DFT results

K2Ba3Ag18 (space group R-3m, no. 166) was studied in r2SCAN+rVV10, where its density equals 7.39 g/cm³, its decomposition energy (negative if stable) equals 35 meV per atom, its E_coh equals 2.93 eV per atom and its DOS at EF equals 0.40 per eV per atom.
Within r²SCAN, Co2HfGa (space group Fm-3m) is found to have a density of 11.14 g/cm³, a decomposition energy (negative if stable) of -72 meV per atom, an E_coh of 5.12 eV per atom and a DOS at EF of 0.24 per eV per atom.
Within r2SCAN+rVV10, RbKNb2Te4 (space group P-3m1, no. 164) is found to have a density of 5.98 g/cm³, a decomposition energy (negative if stable) of 51 meV per atom and an E_coh of 3.95 eV per atom.
Within r2SCAN+rVV10, Tl2Bi2SnO6 (space group P-3, no. 147) is found to have a density of 8.29 g/cm³, a decomposition energy (negative if stable) of 73 meV per atom and an E_coh of 4.04 eV per atom.
Within r²SCAN, Co5Si (space group P63/mmc) is found to have a density of 8.43 g/cm³, a decomposition energy (negative if stable) of 75 meV per atom, an E_coh of 4.80 eV per atom and a DOS at EF of 0.78 per eV per atom.
Within r²SCAN, ErPt6Ga3 (space group R-3c, no. 167) is found to have a density of 15.87 g/cm³, a decomposition energy (negative if stable) of 0 meV per atom and a DOS at EF of 0.26 per eV per atom.
Within r²SCAN, BaNiGaO (space group P4/nmm, no. 129) is found to have a density of 6.58 g/cm³, an E_coh of 4.52 eV per atom and a DOS at EF of 0.274 per eV per atom.
KZr2N3 (space group I4/mmm, no. 139) was studied in r²SCAN, where its density equals 4.63 g/cm³, its decomposition energy (negative if stable) equals -120 meV per atom and its E_coh equals 5.98 eV per atom.
Within r²SCAN, HfFeP6 (space group C2/m, no. 12) is found to have a density of 5.07 g/cm³, a decomposition energy (negative if stable) of 303 meV per atom, an E_coh of 4.23 eV per atom and a DOS at EF of 0.28 per eV per atom.
Experiment gives As4S4 (P21/c) a density of 3.52 g/cm³ (pararealgar). realgar (arsenic monosulfide) was studied in r2SCAN+rVV10, where its density equals 3.55 g/cm³, its decomposition energy (negative if stable) equals 24 meV per atom and its E_coh equals 3.21 eV per atom.
Within r²SCAN, Pd2AuCd (space group P4/mmm) is found to have a density of 13.11 g/cm³, a decomposition energy (negative if stable) of -13 meV per atom, an E_coh of 3.52 eV per atom and a DOS at EF of 0.23 per eV per atom.
Within r2SCAN+rVV10, La37Ga36 (space group Immm, no. 71) is found to have a density of 6.11 g/cm³, a decomposition energy (negative if stable) of 41 meV per atom, an E_coh of 4.28 eV per atom and a DOS at EF of 0.59 per eV per atom.
In2AlO4F (space group Pnma) was studied in r2SCAN+rVV10, where its density equals 6.24 g/cm³, its decomposition energy (negative if stable) equals 48 meV per atom and its E_coh equals 5.16 eV per atom.
Within r²SCAN, Sr3TiO5 (space group P4/mmm) is found to have a density of 4.94 g/cm³ and an E_coh of 5.94 eV per atom.
Within r²SCAN, samarium orthoborate (space group Pnma, no. 62) is found to have a density of 6.16 g/cm³ and a decomposition energy (negative if stable) of 19 meV per atom.
Zr2Te (space group P4/nmm, no. 129) was studied in GGA-PBEsol, where its density equals 7.33 g/cm³, its decomposition energy (negative if stable) equals 111 meV per atom and its DOS at EF equals 0.35 per eV per atom.
Ni6Rh3Sb7Te5 (space group P31m) was studied in r²SCAN, where its density equals 8.32 g/cm³, its decomposition energy (negative if stable) equals 66 meV per atom, its E_coh equals 3.79 eV per atom and its DOS at EF equals 0.53 per eV per atom.
Within r²SCAN, aeschynite-type YCrWO6 is found to have a density of 6.79 g/cm³, a decomposition energy (negative if stable) of -19 meV per atom and an E_coh of 6.50 eV per atom.
Within r2SCAN+U, GdCuMg2Mo6O16 (space group P3m1) is found to have a density of 6.09 g/cm³ and a decomposition energy (negative if stable) of 133 meV per atom.
Within r²SCAN, Na26InNb7O32 (space group P1) is found to have a density of 3.85 g/cm³, a decomposition energy (negative if stable) of 37 meV per atom and an E_coh of 4.79 eV per atom.
cobalt(II) pyroarsenate (space group P2_1/c, no. 14) was studied in r²SCAN, where its density equals 5.04 g/cm³, its decomposition energy (negative if stable) equals 50 meV per atom and its E_coh equals 4.46 eV per atom.
Fe2RhB2 (space group Cmmm, no. 65) was studied in r²SCAN, where its density equals 8.21 g/cm³, its E_coh equals 5.62 eV per atom and its DOS at EF equals 0.536 per eV per atom.
GaCr(BO3)2 (space group R-3) was studied in r²SCAN, where its density equals 4.61 g/cm³, its decomposition energy (negative if stable) equals 1 meV per atom and its E_coh equals 5.98 eV per atom.
Within r2SCAN+U+rVV10, Ni3(Se2O7)(SeO4)2 (space group C2/c, no. 15) is found to have a density of 4.34 g/cm³ and a decomposition energy (negative if stable) of 46 meV per atom.
Measurements on YAl2 (Fd-3m) find a density of 3.933 g/cm³ (X-ray density). C15 yttrium dialuminide was studied in r²SCAN, where its density equals 3.92 g/cm³, its decomposition energy (negative if stable) equals -93 meV per atom, its E_coh equals 4.35 eV per atom and its DOS at EF equals 0.60 per eV per atom.
Within r²SCAN, Ni2CuAl (space group P4/mmm, no. 123) is found to have a density of 7.70 g/cm³, a decomposition energy (negative if stable) of -1 meV per atom, an E_coh of 4.59 eV per atom and a DOS at EF of 0.23 per eV per atom.
3R-LaCuO2 was studied in r²SCAN, where its density equals 5.38 g/cm³, its decomposition energy (negative if stable) equals 19 meV per atom and its E_coh equals 5.87 eV per atom.
In experiments on ZrO2 (P42/nmc), the density is 6.09 g/cm³ (tetragonal, ceramic, Y2O3-stabilised). In experiments on ZrO2 (monoclinic, P21/c), the cohesive energy is 7.562 eV per atom (0 K). ZrO2 (space group P42/nmc) was studied in r²SCAN, where its density equals 6.03 g/cm³, its decomposition energy (negative if stable) equals 27 meV per atom and its E_coh equals 7.51 eV per atom.
Ni2Ga2Ge (space group P-3m1, no. 164) was studied in r²SCAN, where its density equals 7.99 g/cm³, its decomposition energy (negative if stable) equals 51 meV per atom, its E_coh equals 4.08 eV per atom and its DOS at EF equals 0.27 per eV per atom.
Within r2SCAN+rVV10, Pb4BiMn5Te10 (space group C2/m) is found to have a density of 7.44 g/cm³, a decomposition energy (negative if stable) of 84 meV per atom, an E_coh of 3.28 eV per atom and a DOS at EF of 0.28 per eV per atom.
Within r²SCAN, Ir12Ga12Ge16H (space group R-3m, no. 166) (no spin) is found to have a density of 10.73 g/cm³, an E_coh of 4.86 eV per atom and a DOS at EF of 0.233 per eV per atom.
Yb6Nb34C39 (space group I4/m, no. 87) was studied in r²SCAN, where its density equals 8.37 g/cm³, its decomposition energy (negative if stable) equals 18 meV per atom, its E_coh equals 7.28 eV per atom and its DOS at EF equals 0.37 per eV per atom.